Simulation summary

We ran r2SCAN on LiPaO$_{3}$ (R$\bar{3}$, no. 148) and found that its magnetic moment is 0.0 μB per atom.